According to PET-OMAD-S (machine-learned potential), SnGeSi (P3m1, trigonal) (-2% uniaxial strain parallel to [11-20]) has an energy relative to the unstrained cell of 2.763 meV/atom and a uniaxial stress, positive in tension of -1.733 GPa. According to EAM (force field), PtCuAl₃ (P3m1, trigonal) (biaxially strained by +2% in the (0001) plane, cell otherwise fixed) (remark: doubtful: it relaxed to a cell whose proportions differ from the given one's by over 8%) has an energy relative to the unstrained cell of 7.316 meV/atom and a mean in-plane stress, positive in tension of 3.436 GPa. At the PET-OMAD-S (machine-learned potential) level, InBAs2 (P-4m2) (+3% biaxial strain in the (001) plane) shows an energy relative to the unstrained cell of 10.17 meV/atom and a mean in-plane stress, positive in tension of 2.940 GPa. At the SevenNet-l3i5 (machine-learned potential) level, NaCuO (I4/mmm, tetragonal) (biaxial ε∥ = -1.5%, (100) plane) shows an energy relative to the unstrained cell of 1.580 meV/atom and a mean in-plane stress, positive in tension of -1.106 GPa.